Simulation summary

With DFT-r2SCAN, we obtain for BaCu2SiO4 (I4/mcm) a magnetization M of 0.00 μB/atom.